Computed values

wurtzite AlN (P63mc), C on Al's site, charge 0, Cs symmetry
functional: PBEsol at r²SCAN's lattice
mean distance from C to 3 N neighbours (for the defect's C): 1.477 Å